With GGA-PBEsol, we obtain for TiVO4 (I-4m2) (at a pressure of 12 GPa) a density of states within about 0.2 eV of the Fermi energy of 0.437 states/eV per atom, a spin polarization around the Fermi energy of 81.40 % and a maximum local spin moment of 0.606 μB.